Ba3O6As (Cmc21) / DFT (r2SCAN) / mass per unit volume: 4.89 g/cm3
PuOSe (P4/nmm) / DFT (r2SCAN) / mass per unit volume: 10.7 g/cm3